Computed values

single gas-phase pair of neutral Rb and Nb atoms, pair energy minus the sum of the isolated-atom energies, lowest state found / scalar-relativistic ωB97M-V (remark: not checked against measurements) / interatomic potential at 0.7 Å 748.4 eV / interatomic potential at 0.8 Å 473.7 eV / interatomic potential at 0.9 Å 307.3 eV / interatomic potential at 1 Å 201.5 eV / interatomic potential at 1.1 Å 134.1 eV / interatomic potential at 1.2 Å 89.55 eV
low-density amorphous InGaZnO4 (5.53 g/cm³), O atom (bonded to 2 Ga and 1 Zn; 1.83 Å from the defect) at interstitial H (charge -1; as a hydroxyl; nearest metals Ga at 2.4 Å, Zn at 2.5 Å, Zn at 2.5 Å, Zn at 2.9 Å and Ga at 3.1 Å) / LAK on r2SCAN geometries (remark: such values missed their lab check; a learned potential made the glass; it may ionize in a larger cell; metals trap two of the electrons, and in HSE06 such forms are almost never as stable as charge +1; includes a lasting rearrangement of the glass) / NQCC C_Q for ¹⁷O 3.01 MHz
one additional C atom incorporated in an amorphous Ru50Ta50 matrix, in one cell, at the most stable site, with nearby atoms Ru 2.10, Ta 2.14, Ta 2.15, Ru 2.17, Ta 2.17, Ta 2.21 Å away / DFT-r2SCAN (remark: a learned potential made the glass) / C vib. freq. (lowest of 3, fixed host) 530 cm^-1 / frozen-host C vibrational frequency ν_2 (second of three in ascending order) 615 cm^-1 / highest of the three normal-mode frequencies of carbon in a rigid host 689 cm^-1
3-atom Rh cluster on chlorinated monoclinic HfO2(-111), with 2.3 terminal Cl and 6.9 bridging Cl per nm², lowest-energy isomer located, incl. any surface reaction / r2SCAN+rVV10 (remark: an atom lies within the surface; it reacts with the surface, and a lower structure may well be missing) / minimum intra-cluster Rh-Rh bond length 2.52 Å / min. distance to a surface oxygen atom 2.09 Å / Q_Bader of the cluster 0.12 e / Hirshfeld-partitioned net spin moment on the supported cluster 0.9 μ_B / cluster/support interaction energy with the isolated cluster kept at its adsorbed geometry (positive for attraction) 7.23 eV
a Si dangling bond (backed by two Si and one O) near the interface of HfO2/SiO2 on Si(001), 0.5 Å into the Si from interface 4, the lower (001) face of Si against SiO2, total charge +1, reaction: Si-H + H on an anion → bare Si + H2 / HISS (remark: one path at one site in one model; the same calculation in HSE06 missed its lab check) / activation energy of the reverse reaction 0.68 eV
surface reaction CH3CH2CH_ads → CH3CH2C_ads + H_ads on single-crystal Ir(111) / rev-vdW-DF2 (remark: not checked against measurements) / reaction energy with each species adsorbed separately -0.93 eV
bare Mo(110), reaction Mo(CO)6 → Mo(CO)5* + CO* at a full inhibitor layer of hexanethiol (bound by HexSH → C6H13* + S* + ½ H2; 2.6 per nm²), 1.54 nm² cell, gas at 10 Pa / transition-state theory on optB88-vdW//r2SCAN+rVV10 (remark: not checked against measurements; from a constrained structure, not a true saddle; other bonds change too; the inhibitors move aside, over an unknown barrier; the top may be a constrained point on the way into the layer; with estimated vibrations) / Arrhenius activation energy of the surface reaction starting from the adsorbed state at 250 °C 0.88 eV / common logarithm of the forward reaction rate coefficient (per second, from the adsorbed state) at 250 °C 2.3 / base-10 logarithm of the reverse rate coefficient in s⁻¹ at 250 °C 2.9 / log10(forward TOF / s⁻¹) at 250 °C, without the back reaction -3.1
F on O's site in a stack of amorphous SiO2 between Ru(0001) electrodes with 1.1 more O per nm², 4.6 Å from the electrode's outer plane at interface 1, in the amorphous SiO2, at a site bonded to 2 Si, 10.5×10¹³ per cm² / DFT-HSE06 (remark: one site in one model; includes a wider rearrangement of the stack; includes a false magnetism of the electrode; only its sign was checked against measurements) / shift in electron barrier height (positive if the EWF increases) 0.27 eV
amorphous oxide with a metal composition of In:Ga:Zn = 2:2:1, In atom (bonded to 5 O; 3.08 Å from the defect) at interstitial H (charge -1; as a hydroxyl; nearest metals Ga at 2.7 Å, Zn at 2.7 Å, In at 2.9 Å, In at 2.9 Å and In at 3.1 Å) / DFT-r2SCAN (remark: not checked against measurements; a learned potential made the glass; metals trap two of the electrons, and in HSE06 such forms are almost never as stable as charge +1; without the cell's charged background, about 0.2 eV higher per unit of positive charge; with the core hole its sign may differ) / initial-state In 1s core-level shift (CLS) from the mean In binding energy in the defect-free film -0.20 eV / In 1s BE shift (initial state only, same atom, defective minus pristine) 0.14 eV
amorphous In-Zn-O with In:Zn = 1:2, Zn atom (bonded to 4 O; 3.48 Å from the defect) at an O vacancy holding one H (charge +1; as H on metal; the missing O was bonded to 2 In and 2 Zn; nearest metals Zn at 1.9 Å, In at 2.1 Å, In at 2.3 Å, Zn at 2.9 Å and Zn at 3.5 Å) / LAK on r2SCAN geometries (remark: such values missed their lab check; a learned potential made the glass) / nuclear quadrupole coupling constant C_Q of ⁶⁷Zn -11.8 MHz
gaseous TiMe, name: methyltitanium / ωB97M-V without VV10//ωB97X-D3(BJ) (remark: not checked against measurements) / mean electronic polarisability at zero frequency 17.0 Å3
Ti (P63/mmc), Si migration by the interstitial mechanism / DFT-r2SCAN (remark: this method missed its lab check) / height of the highest saddle point above the substitutional configuration of the diffusing atom 2.60 eV
dissociation of adsorbed CH2 into CH* and H* on Si-terminated NiSi2(111) / RPBE//rev-vdW-DF2 / forward barrier E_a,fwd, referenced to the adsorbed reactant 1.54 eV
amorphous In-Ga-Zn oxide (In:Ga:Zn = 3:1:1), O atom (bonded to 2 In and 1 Ga at 1.86 to 2.08 Å), defect-free, quenched sample 1 / r2SCAN with semicore states (remark: such values missed their lab check; a learned potential made the glass) / NQCC C_Q for ¹⁷O 5.41 MHz
P-doped silica glass (PSG, atomic P/Si = 1/8, Si32P4O74 supercell), one CO2 molecule, lowest-energy site in one cell, centered 2.78 Å from the nearest atom of the pristine glass, shortest contact C–O 2.82 Å / r2SCAN+rVV10 (remark: not checked against measurements; the glass is a bond-switching model) / solution energy (relative to the free gas, negative if bound) -0.49 eV / zero-point correction to the dissolution energy 0.02 eV
2H-AlN, point defect As_N, charge +1, spin 1/2, about C3v symmetry, nucleus: Al with 3 N at 1.85 to 1.88 Å and 1 As at 2.27 Å, 2.27 Å from the atom with the most spin, mean of 3 alike / PBEsol on HSE06 geometries (remark: the isotropic part lacks core polarization) / ²⁷Al isotropic hyperfine coupling constant -7.86 MHz / b(²⁷Al) = (A_∥ − A_iso)/2 1.63 MHz
dimethylaluminium chloride on Si(111) terminated by one H per top-layer Si atom, undissociated, 0.87 molecules/nm² / HSE06-D3//r2SCAN+rVV10 (remark: not checked against measurements) / E_ads (vs. ½ [AlMe2Cl]2) 0.10 eV
w-Al0.75Sc0.25N:La with La at 16.7% of cation sites, (0001) film, in-plane biaxial strain -2%, a single quasi-random Al28Sc12La8N48 configuration / DFT (LDA) (remark: not checked against measurements) / lattice constant a 3.273 Å / c 5.251 Å
electron-impact fragmentation of Si5H12 gas into the anion Si(SiH3)3⁻ and the cation SiH3⁺ / B2GP-PLYP-D3(BJ)//ωB97X-D3(BJ) (remark: not checked against measurements) / E_th (thermochemical, 0 K) 8.76 eV
alpha-quartz SiO2, H_i–V_Si center, charge -2, spin 1/2, about C1 symmetry, nucleus: O with 2 Si at 1.60 to 1.81 Å, part of the defect, 2.49 Å from the atom with the most spin / DFT-HSE06 / local p-channel spin population (PAW-sphere projection) 0.024 electrons
amorphous Si3N4 bearing 4.3 fluorine atoms and 4.3 NH groups per square nanometer, aniline adsorbed, 1.16 nm² surface unit cell, gas-phase pressure of 10 Pa / transition-state theory on optB88-vdW//r2SCAN+rVV10 (remark: not checked against measurements; one patch of a glass that a learned potential made; the slab has a lower form) / log10 of the equilibrium fractional coverage by the intact molecule at 250 °C, ignoring reactions -5.8
a shorted capacitor of polar (Pca21) ZrO2 (001) between Si-ended NiSi2(001) electrodes, 8 cation planes thick, fluorite-type NiSi2 strained to fit the film, abrupt single-domain model, polarization counted from cubic fluorite / PBEsol with a finer k-mesh on r2SCAN+rVV10 geometries (remark: the same calculation in HSE06 missed its lab check; the electrode is strained by up to 5.8%; an electrode reconstructed) / electron Schottky barrier height with polarization pointing away from the interface 0.97 eV / electron Schottky barrier height with polarization pointing toward the interface 0.86 eV / Schottky barrier for holes Φ_Bp (P away from the contact) 2.84 eV / hole barrier Φ_h at the interface with positive bound polarization charge 2.95 eV
clean (100)-oriented TiN surface, F atom (bonded to Ti of the surface; one of 4 alike) of reacted SF6 (split into F2S (with no bond to the surface) and 4 × F (on Ti)), areal coverage of 0.86 per square nanometer / r2SCAN ΔSCF on r2SCAN+rVV10 geometries (remark: its lab check passed, but had no case like this; other products may be lower) / fluorine 1s electron binding energy below the Fermi level after calibration against a single experimental peak 683.74 eV
bare W(110), reaction HfCp(NMe2)3 → Hf(C5H5)(NMe2)2* + NMe2* (HfCp(NMe2)3 = (cyclopentadienyl)tris(dimethylamido)hafnium) at a full inhibitor layer of pyrrole (bound by pyrrole → C4H4N* + ½ H2; 4.7 per nm²), less one molecule per cell,, 1.48 nm² cell, gas at 10 Pa / transition-state theory on r2SCAN+rVV10 (remark: not checked against measurements; from a constrained structure, not a true saddle; the inhibitors move aside, over an unknown barrier; with estimated vibrations) / log10(A / s⁻¹) for the reaction from the adsorbed state at 250 °C 8.2 / common logarithm of the forward reaction rate coefficient (per second, from the adsorbed state) at 250 °C -18.1
gaseous HfCl3(OAc)⁻, doublet, anion of: (acetato)trichlorohafnium / ωB97X-D3(BJ) / min ∠Cl-Hf-O 87 deg / maximum Cl-Hf-O angle 153 deg / angle subtended at Hf by two O atoms 58 deg
4H-SiC(0001) surface functionalized with one OH at each top-layer Si site, Al atom (bonded to 3 C, and to O of the surface) of intact adsorbed AlEt3, areal coverage of 1.02 per square nanometer / r2SCAN+rVV10 (remark: an idealized termination) / smallest bond length d(Al–C) 1.98 Å / longest Al–C bond length 2.00 Å / bond length between adsorbate Al and surface O 2.06 Å / height relative to the topmost heavy atom of the surface before adsorption 2.1 Å
decomposition of chemisorbed or physisorbed CH3N(CH3)CH2CN(CH2)CH3 to surface-bound CH3N(CH3)CH2CN(CH)CH3 and H on Al/Co-terminated CoAl(110) / rev-vdW-DF2 (remark: not checked against measurements) / reaction energy with each species adsorbed separately -0.44 eV
a single Co adatom on Ru(0001), with a full layer of H in fcc hollows, including any reaction with the surface / RPBE (remark: the same calculation in r2SCAN+rVV10 missed its lab check; it reacts with the surface, and a lower structure may well be missing) / adatom adsorption energy vs. free atom, sign chosen so that positive means bound 2.52 eV
amorphous oxide with a metal composition of In:Ga:Zn = 1:1:4, O atom (bonded to 1 In and 4 Zn; to 1 In and 3 Zn without the defect; 3.52 Å from the defect) at an O vacancy (charge +2; the missing O was bonded to 2 In, 1 Ga and 1 Zn; nearest metals In at 1.9 Å, Zn at 2.0 Å, Ga at 2.4 Å, In at 2.6 Å and Zn at 3.2 Å) / DFT-r2SCAN (remark: such values missed their lab check; a learned potential made the glass) / NQCC C_Q for ¹⁷O -2.47 MHz / EFG asymmetry parameter η 0.80
the gas-phase reaction Y(iPr-fmd)3 + HF → YF(iPr-fmd)2 + HiPr-fmd, iPr-fmd: N,N'-diisopropylformamidinato / ωB97M-V//PBE0-D3(BJ) (remark: not checked against measurements) / enthalpy of reaction at 298 K -16.6 kJ/mol / reaction free energy at 298 K and 1 bar -43 kJ/mol / reaction free energy at 500 K and 1 bar -64 kJ/mol / reaction free energy at 700 K and 1 bar -84 kJ/mol
2×1-reconstructed (100) face of germanium with one hydrogen atom chemisorbed on every dimer atom, band of the rock of CH3 bonded to N (mixed with the antisymmetric N-C stretch of CH3 bonded to N; the 3rd highest in wavenumber of 3 such; one mode per cell) at the reacting site after the step Ge-H* + SiMe3(NMe2) → Ge-NMe2* + SiHMe3, in-plane cell area of 1.3 nm² / rev-vdW-DF2 (remark: not checked against measurements; the product may have lower forms) / per-cell infrared absorption intensity for light polarized normal to the surface 0.3 km/mol
Mo(NMe2)4 adsorbed on hydroxylated α-Al2O3(0001), with 15.3 bridging OH per nm², undissociated, 0.73 molecules/nm² / HSE06-D3//r2SCAN+rVV10 (remark: not checked against measurements) / energy of adsorption, negative when adsorption is favorable -0.93 eV